H4PtSr2 (space group I4/mmm), +2% biaxial strain in the (001) plane
functional: LDA+SOC
E_strain: 3.499 meV atom⁻¹
half-trace of the in-plane stress tensor (compression negative): 2.024 GPa

Ga2Ru (space group Fddd), +2.25% biaxial strain in the (001) plane, other dimensions held
functional: MACE-MPA-0 (machine-learned potential)
E_strain: 13.58 meV atom⁻¹
half-trace of the in-plane stress tensor (compression negative): 6.230 GPa

TiAuGa (space group F-43m), -2.4% biaxial strain in the (001) plane
functional: MS2
E_strain: 10.13 meV atom⁻¹
half-trace of the in-plane stress tensor (compression negative): -3.445 GPa

Ga4P3As (space group P3m1), -0.5% biaxial strain in the (11-20) plane
functional: DFT (PBEsol)
E_strain: 0.575 meV atom⁻¹
half-trace of the in-plane stress tensor (compression negative): -0.891 GPa

B3NP2 (space group Imm2), -1.5% uniaxial strain along [010]
functional: DFT-LDA
E_strain: 3.317 meV atom⁻¹
σ_uniaxial (tensile > 0): -7.635 GPa

Ca2F6Sr (space group P-31m), -0.8% biaxial strain in the (0001) plane
functional: PET-OMat-S (machine-learned potential)
E_strain: 0.506 meV atom⁻¹
half-trace of the in-plane stress tensor (compression negative): -0.577 GPa

zincblende GeSi (space group F-43m), +3.6% uniaxial strain along [001], other dimensions held
functional: Tersoff (force field)
E_strain: 11.82 meV atom⁻¹
σ_uniaxial (tensile > 0): 4.852 GPa

MoPt2-type Pt2V, -0.75% biaxial strain in the (010) plane
functional: PET-OMAD-S (machine-learned potential)
E_strain: 1.618 meV atom⁻¹
half-trace of the in-plane stress tensor (compression negative): -2.415 GPa

Al2NP (space group Pmc2_1), -4.5% uniaxial strain along [010]
functional: r2SCAN meta-GGA
E_strain: 17.69 meV atom⁻¹
σ_uniaxial (tensile > 0): -8.278 GPa

SRO (space group I4/mcm), -1% uniaxial strain along [001]
functional: MACE-MPA-0 (machine-learned potential)
E_strain: 0.456 meV atom⁻¹
σ_uniaxial (tensile > 0): -1.215 GPa

strontium peroxide (space group Cmcm), +2% biaxial strain in the (001) plane
functional: OFR2
E_strain: 5.040 meV atom⁻¹
half-trace of the in-plane stress tensor (compression negative): 2.397 GPa

Ca3N2 (space group P-3m1), +1.2% biaxial strain in the (10-10) plane
functional: r2SCAN+D3(BJ)-ATM
E_strain: 0.895 meV atom⁻¹
half-trace of the in-plane stress tensor (compression negative): 0.714 GPa

CHf2N2Zr (space group P3m1), +3% uniaxial strain along [11-20], other dimensions held
functional: SevenNet-l3i5 (machine-learned potential)
E_strain: 13.91 meV atom⁻¹
σ_uniaxial (tensile > 0): 11.82 GPa

Cu2HgZrSe2Te2 (space group Fmm2), +1% biaxial strain in the (100) plane
functional: PET-OMat-S (machine-learned potential)
E_strain: 1.209 meV atom⁻¹
half-trace of the in-plane stress tensor (compression negative): 0.710 GPa

CdTe2Zn (space group R3m), +2.25% shear strain between [1-100] and [0001]
functional: MS1
E_strain: 1.310 meV atom⁻¹
shear stress: 0.376 GPa

mercury selenide (space group P3_221), -2.25% uniaxial strain along [1-100]
functional: r2SCAN meta-GGA
E_strain: 0.815 meV atom⁻¹
σ_uniaxial (tensile > 0): -0.421 GPa

AsGa2P (space group P3m1), +1% biaxial strain in the (0001) plane, other dimensions held
functional: vdW-DF2
E_strain: 1.873 meV atom⁻¹
half-trace of the in-plane stress tensor (compression negative): 1.211 GPa

Au3NbTe4 (space group P-43m), -2% biaxial strain in the (110) plane
functional: PET-MAD-S 1.6+D3(BJ) (machine-learned potential)
E_strain: 5.000 meV atom⁻¹
half-trace of the in-plane stress tensor (compression negative): -1.447 GPa

AuCsMgTe2 (space group Cmme), +3% biaxial strain in the (010) plane, other dimensions held
functional: r2SCAN meta-GGA
E_strain: 7.155 meV atom⁻¹
half-trace of the in-plane stress tensor (compression negative): 0.975 GPa

sodium gallate (space group I-42d), -2% biaxial strain in the (100) plane
functional: PET-OMat-S (machine-learned potential)
E_strain: 4.173 meV atom⁻¹
half-trace of the in-plane stress tensor (compression negative): -2.540 GPa

HgSe2Te3Zn4 (space group R3m), +2.4% uniaxial strain along [11-20]
functional: PET-OMat-S+D3(BJ) (machine-learned potential)
E_strain: 2.358 meV atom⁻¹
σ_uniaxial (tensile > 0): 1.148 GPa

zincblende cadmium sulphide, +1% uniaxial strain along [001], other dimensions held
functional: rVV10
E_strain: 0.328 meV atom⁻¹
σ_uniaxial (tensile > 0): 0.661 GPa

SSb4Se4Te (space group P2/m), -1.5% biaxial strain in the (001) plane, other dimensions held
functional: rVV10
E_strain: 4.426 meV atom⁻¹
half-trace of the in-plane stress tensor (compression negative): -1.704 GPa

InAl2GaAs2Sb2 (space group Pm), -1.5% biaxial strain in the (010) plane
functional: MS0
E_strain: 7.287 meV atom⁻¹
half-trace of the in-plane stress tensor (compression negative): -1.987 GPa

AsCaCdSbSr (space group Cmc2_1), -1% uniaxial strain along [100]
functional: r2SCAN meta-GGA
E_strain: 0.733 meV atom⁻¹
σ_uniaxial (tensile > 0): -0.799 GPa

AlF9Sc2 (space group P-3m1), -1.6% biaxial strain in the (0001) plane
functional: PET-MAD-S 1.6 (machine-learned potential)
E_strain: 2.641 meV atom⁻¹
half-trace of the in-plane stress tensor (compression negative): -1.824 GPa

Mg3NSb (space group Pm-3m), +1.6% biaxial strain in the (001) plane
functional: r2SCAN meta-GGA
E_strain: 4.464 meV atom⁻¹
half-trace of the in-plane stress tensor (compression negative): 2.669 GPa

AlN (space group Fm-3m), +3.6% shear strain between [110] and [001]
functional: r2SCAN meta-GGA
E_strain: 11.29 meV atom⁻¹
shear stress: 12.23 GPa

β-arsenic tritelluride (space group R-3m), +1.6% biaxial strain in the (0001) plane, other dimensions held
functional: r2SCAN+D3(BJ)
E_strain: 5.206 meV atom⁻¹
half-trace of the in-plane stress tensor (compression negative): 1.789 GPa

LiLuNiSn (space group F-43m), -1% biaxial strain in the (001) plane
functional: r2SCAN meta-GGA
E_strain: 1.945 meV atom⁻¹
half-trace of the in-plane stress tensor (compression negative): -1.916 GPa

B2 RhAl (space group Pm-3m), -2% biaxial strain in the (111) plane
functional: PET-OMat-S (machine-learned potential)
E_strain: 12.77 meV atom⁻¹
half-trace of the in-plane stress tensor (compression negative): -7.779 GPa

3R-MoSSe, -1.5% biaxial strain in the (0001) plane
functional: rev-vdW-DF2
E_strain: 6.818 meV atom⁻¹
half-trace of the in-plane stress tensor (compression negative): -3.767 GPa